DFT results

* amorphous InGaZnO4 of low density (4.75 g/cm³), Ga atom (bonded to 4 O; 3.67 Å from the defect) (the higher in shift of 2 such) at an O vacancy holding one H (charge +1; as H on metal; the missing O was bonded to 2 In, 1 Ga and 1 Zn; nearest metals Ga at 2.0 Å, In at 2.0 Å, In at 2.5 Å, Zn at 2.8 Å and Zn at 3.5 Å): r²SCAN (remark: not checked against measurements; a learned potential made the glass; without the cell's charged background, about 0.2 eV higher per unit of positive charge; with the core hole its sign may differ) Ga 1s binding energy shift in the initial-state approximation, relative to the Ga mean in the pristine film 0.15 eV, Ga 1s binding energy shift in the initial-state approximation, relative to the same atom without the defect 0.06 eV
* a-In-Ga-O (cation ratio In:Ga = 1:5), Ga atom (neighbours O at 1.82, 1.90, 1.97 and 1.98 Å; H at 1.74 Å; nearest metal Ga at 2.79 Å; 1.74 Å from the defect) at interstitial H (charge -1; as H on metal; nearest metals Ga at 1.7 Å, In at 2.0 Å, Ga at 3.1 Å, Ga at 3.2 Å and Ga at 3.2 Å): r²SCAN (remark: not checked against measurements; a learned potential made the glass; usually not the lowest form at this charge; includes a lasting rearrangement of the glass; without the cell's charged background, about 0.2 eV higher per unit of positive charge; with the core hole its sign may differ) Ga 1s binding energy shift in the initial-state approximation, relative to the Ga mean in the pristine film -0.36 eV, Ga 1s binding energy shift in the initial-state approximation, relative to the same atom without the defect -0.10 eV
* amorphous mixed oxide of indium, gallium and zinc in the atomic proportions 2:2:1, Ga atom (bonded to 5 O; 2.66 Å from the defect) at interstitial H (charge +1; as a hydroxyl; nearest metals Zn at 2.4 Å, In at 2.4 Å, Zn at 2.6 Å, Ga at 2.7 Å and Zn at 2.9 Å): r²SCAN (remark: not checked against measurements; a learned potential made the glass; without the cell's charged background, about 0.2 eV higher per unit of positive charge; with the core hole its sign may differ) Ga 1s binding energy shift in the initial-state approximation, relative to the Ga mean in the pristine film -0.11 eV, Ga 1s binding energy shift in the initial-state approximation, relative to the same atom without the defect 0.10 eV
* amorphous mixed oxide of indium, gallium and zinc in the atomic proportions 1:2:1, Ga atom (bonded to 4 O; 3.08 Å from the defect) at an O vacancy holding one H (charge -1; as H on metal; the missing O was bonded to 1 In, 2 Ga and 1 Zn; nearest metals Ga at 1.6 Å, In at 1.8 Å, Ga at 2.1 Å, Zn at 2.6 Å and Zn at 3.6 Å): r²SCAN (remark: not checked against measurements; a learned potential made the glass; metals trap two of the electrons, and in HSE06 such forms are almost never as stable as charge +1; without the cell's charged background, about 0.2 eV higher per unit of positive charge; with the core hole its sign may differ) Ga 1s binding energy shift in the initial-state approximation, relative to the Ga mean in the pristine film -0.47 eV, Ga 1s binding energy shift in the initial-state approximation, relative to the same atom without the defect -0.16 eV
* amorphous Ga-Zn oxide (Ga:Zn = 5:1), Ga atom (bonded to 5 O; 3.20 Å from the defect) at interstitial H (charge -1; as H on metal; nearest metals Ga at 1.5 Å, Ga at 1.8 Å, Ga at 3.0 Å, Ga at 3.1 Å and Ga at 3.2 Å): r²SCAN (remark: not checked against measurements; a learned potential made the glass; usually not the lowest form at this charge; without the cell's charged background, about 0.2 eV higher per unit of positive charge; with the core hole its sign may differ) Ga 1s binding energy shift in the initial-state approximation, relative to the Ga mean in the pristine film -0.37 eV, Ga 1s binding energy shift in the initial-state approximation, relative to the same atom without the defect -0.20 eV
* amorphous mixed oxide of indium, gallium and zinc in the atomic proportions 1:1:4, Ga atom (neighbours O at 1.83, 1.84 and 1.84 Å; H at 1.65 Å; nearest metal Zn at 2.88 Å; 1.65 Å from the defect) at an O vacancy holding one H (charge -1; as H on metal; the missing O was bonded to 1 Ga and 2 Zn; nearest metals Ga at 1.9 Å, Zn at 2.0 Å, Zn at 2.5 Å, Zn at 3.5 Å and Zn at 3.6 Å): r²SCAN (remark: not checked against measurements; a learned potential made the glass; metals trap two of the electrons, and in HSE06 such forms are almost never as stable as charge +1; includes a lasting rearrangement of the glass; without the cell's charged background, about 0.2 eV higher per unit of positive charge; with the core hole its sign may differ) Ga 1s binding energy shift in the initial-state approximation, relative to the Ga mean in the pristine film 0.35 eV, Ga 1s binding energy shift in the initial-state approximation, relative to the same atom without the defect 0.88 eV
* a-Ga-Zn-O (cation ratio Ga:Zn = 1:1), Ga atom (bonded to 4 O; 2.41 Å from the defect) at interstitial H (charge -1; as H on metal; nearest metals Zn at 1.7 Å, Zn at 1.9 Å, Ga at 2.4 Å, Ga at 3.2 Å and Zn at 3.3 Å): r²SCAN (remark: not checked against measurements; a learned potential made the glass; usually not the lowest form at this charge; without the cell's charged background, about 0.2 eV higher per unit of positive charge; with the core hole its sign may differ) Ga 1s binding energy shift in the initial-state approximation, relative to the Ga mean in the pristine film -0.28 eV, Ga 1s binding energy shift in the initial-state approximation, relative to the same atom without the defect -0.08 eV
* amorphous mixed oxide of indium, gallium and zinc in the atomic proportions 1:4:1, Ga atom (bonded to 5 O; 3.47 Å from the defect) at an O vacancy (charge 0; the missing O was bonded to 1 In and 2 Ga; nearest metals Ga at 1.6 Å, Ga at 1.7 Å, In at 2.0 Å, Ga at 3.0 Å and Ga at 3.3 Å): r²SCAN (remark: not checked against measurements; a learned potential made the glass; with the core hole its sign may differ) Ga 1s binding energy shift in the initial-state approximation, relative to the Ga mean in the pristine film -0.27 eV, Ga 1s binding energy shift in the initial-state approximation, relative to the same atom without the defect -0.03 eV
* amorphous mixed oxide of indium, gallium and zinc in the atomic proportions 2:1:2, Ga atom (bonded to 4 O; to 5 O without the defect; 3.23 Å from the defect) at an O vacancy holding two H (charge 0; as two H on metals; the missing O was bonded to 1 In, 1 Ga and 2 Zn; nearest metals Zn at 2.0 Å, Zn at 2.0 Å, Ga at 2.5 Å, In at 2.8 Å and Zn at 3.1 Å): r²SCAN (remark: not checked against measurements; a learned potential made the glass; includes a lasting rearrangement of the glass; with the core hole its sign may differ) Ga 1s binding energy shift in the initial-state approximation, relative to the Ga mean in the pristine film 0.42 eV, Ga 1s binding energy shift in the initial-state approximation, relative to the same atom without the defect 0.17 eV
* amorphous Ga2O3, Ga atom (with a share of the trapped electrons; neighbours O at 1.81, 1.93 and 1.95 Å; nearest metal Ga at 2.42 Å; 1.34 Å from the defect) at an O vacancy (charge 0; the missing O was bonded to 3 Ga; nearest metals Ga at 1.3 Å, Ga at 1.8 Å, Ga at 1.9 Å, Ga at 3.2 Å and Ga at 3.4 Å): r²SCAN (remark: not checked against measurements; a learned potential made the glass; includes a lasting rearrangement of the glass; with the core hole its sign may differ) Ga 1s binding energy shift in the initial-state approximation, relative to the Ga mean in the pristine film -0.01 eV, Ga 1s binding energy shift in the initial-state approximation, relative to the same atom without the defect -0.08 eV
* amorphous mixed oxide of indium, gallium and zinc in the atomic proportions 1:3:2, Ga atom (bonded to 4 O; to 5 O without the defect; 3.59 Å from the defect) at an O vacancy (charge 0; the missing O was bonded to 3 Ga; nearest metals Ga at 1.4 Å, Ga at 1.7 Å, Ga at 1.9 Å, Zn at 3.5 Å and Zn at 3.5 Å): r²SCAN (remark: not checked against measurements; a learned potential made the glass; with the core hole its sign may differ) Ga 1s binding energy shift in the initial-state approximation, relative to the Ga mean in the pristine film -0.24 eV, Ga 1s binding energy shift in the initial-state approximation, relative to the same atom without the defect -0.09 eV
* a-In-Ga-O (cation ratio In:Ga = 1:2), Ga atom (bonded to 6 O; to 5 O without the defect; 3.19 Å from the defect) at interstitial H (charge -1; as a hydroxyl; nearest metals Ga at 2.3 Å, Ga at 2.5 Å, In at 2.7 Å, Ga at 2.9 Å and In at 3.1 Å): r²SCAN (remark: not checked against measurements; a learned potential made the glass; metals trap two of the electrons, and in HSE06 such forms are almost never as stable as charge +1; without the cell's charged background, about 0.2 eV higher per unit of positive charge; with the core hole its sign may differ) Ga 1s binding energy shift in the initial-state approximation, relative to the Ga mean in the pristine film -0.57 eV, Ga 1s binding energy shift in the initial-state approximation, relative to the same atom without the defect 0.09 eV
* amorphous Ga-Zn oxide (Ga:Zn = 1:2), Ga atom (bonded to 4 O; 3.97 Å from the defect) at an O vacancy (charge +2; the missing O was bonded to 4 Zn; nearest metals Zn at 2.2 Å, Zn at 2.6 Å, Zn at 3.0 Å, Ga at 3.1 Å and Zn at 3.2 Å): r²SCAN (remark: not checked against measurements; a learned potential made the glass; without the cell's charged background, about 0.2 eV higher per unit of positive charge; with the core hole its sign may differ) Ga 1s binding energy shift in the initial-state approximation, relative to the Ga mean in the pristine film -0.12 eV, Ga 1s binding energy shift in the initial-state approximation, relative to the same atom without the defect 0.16 eV
* amorphous In-Ga-Zn oxide (In:Ga:Zn = 1:1:2), Ga atom (with a share of the trapped electrons; neighbours O at 1.88, 1.90 and 1.91 Å; nearest metal Zn at 2.68 Å; 1.43 Å from the defect) at an O vacancy (charge 0; the missing O was bonded to 1 Ga and 3 Zn; nearest metals Ga at 1.4 Å, Zn at 1.7 Å, Zn at 2.0 Å, Zn at 2.2 Å and In at 2.9 Å): r²SCAN (remark: not checked against measurements; a learned potential made the glass; with the core hole its sign may differ) Ga 1s binding energy shift in the initial-state approximation, relative to the Ga mean in the pristine film 0.11 eV, Ga 1s binding energy shift in the initial-state approximation, relative to the same atom without the defect 0.16 eV
* a-In-Ga-O (cation ratio In:Ga = 1:1), Ga atom (neighbours O at 1.84, 2.00, 2.00 and 2.05 Å; H at 1.64 Å; nearest metal In at 3.29 Å; 1.64 Å from the defect) at an O vacancy holding one H (charge -1; as H on metal; the missing O was bonded to 1 In and 2 Ga; nearest metals In at 1.5 Å, Ga at 1.7 Å, Ga at 2.7 Å, Ga at 3.5 Å and In at 3.7 Å): r²SCAN (remark: not checked against measurements; a learned potential made the glass; metals trap two of the electrons, and in HSE06 such forms are almost never as stable as charge +1; without the cell's charged background, about 0.2 eV higher per unit of positive charge; with the core hole its sign may differ) Ga 1s binding energy shift in the initial-state approximation, relative to the Ga mean in the pristine film 0.36 eV, Ga 1s binding energy shift in the initial-state approximation, relative to the same atom without the defect -0.04 eV
* amorphous mixed oxide of indium, gallium and zinc in the atomic proportions 2:1:1, Ga atom (bonded to 4 O; 2.37 Å from the defect) at interstitial H (charge -1; as a hydroxyl; nearest metals Ga at 2.4 Å, Zn at 2.5 Å, In at 2.6 Å, Zn at 2.7 Å and Ga at 3.1 Å): r²SCAN (remark: not checked against measurements; a learned potential made the glass; metals trap two of the electrons, and in HSE06 such forms are almost never as stable as charge +1; includes a lasting rearrangement of the glass; without the cell's charged background, about 0.2 eV higher per unit of positive charge; with the core hole its sign may differ) Ga 1s binding energy shift in the initial-state approximation, relative to the Ga mean in the pristine film 0.01 eV, Ga 1s binding energy shift in the initial-state approximation, relative to the same atom without the defect 0.15 eV
* amorphous mixed oxide of indium, gallium and zinc in the atomic proportions 3:1:1, Ga atom (bonded to 4 O; 2.93 Å from the defect) at an O vacancy holding two H (charge +2; as one H on metal and a hydroxyl; the missing O was bonded to 2 In and 2 Zn; nearest metals In at 2.0 Å, Zn at 2.2 Å, In at 2.4 Å, Zn at 2.7 Å and Zn at 3.1 Å): r²SCAN (remark: not checked against measurements; a learned potential made the glass; without the cell's charged background, about 0.2 eV higher per unit of positive charge; with the core hole its sign may differ) Ga 1s binding energy shift in the initial-state approximation, relative to the Ga mean in the pristine film 0.14 eV, Ga 1s binding energy shift in the initial-state approximation, relative to the same atom without the defect 0.03 eV
* amorphous mixed oxide of indium, gallium and zinc in the atomic proportions 1:3:6, Ga atom (bonded to 4 O; 3.58 Å from the defect) at interstitial H (charge -1; as H on metal; nearest metals Zn at 1.7 Å, Zn at 1.7 Å, Zn at 2.9 Å, Ga at 3.0 Å and Zn at 3.3 Å): r²SCAN (remark: not checked against measurements; a learned potential made the glass; usually not the lowest form at this charge; includes a lasting rearrangement of the glass; without the cell's charged background, about 0.2 eV higher per unit of positive charge; with the core hole its sign may differ) Ga 1s binding energy shift in the initial-state approximation, relative to the Ga mean in the pristine film -0.37 eV, Ga 1s binding energy shift in the initial-state approximation, relative to the same atom without the defect 0.01 eV
* amorphous In-Ga oxide (In:Ga = 2:1), Ga atom (bonded to 5 O; 3.33 Å from the defect) at an O vacancy holding one H (charge +1; as H on metal; the missing O was bonded to 2 In and 1 Ga; nearest metals In at 1.9 Å, In at 2.1 Å, Ga at 2.6 Å, Ga at 3.1 Å and Ga at 3.3 Å): r²SCAN (remark: not checked against measurements; a learned potential made the glass; without the cell's charged background, about 0.2 eV higher per unit of positive charge; with the core hole its sign may differ) Ga 1s binding energy shift in the initial-state approximation, relative to the Ga mean in the pristine film -0.07 eV, Ga 1s binding energy shift in the initial-state approximation, relative to the same atom without the defect -0.05 eV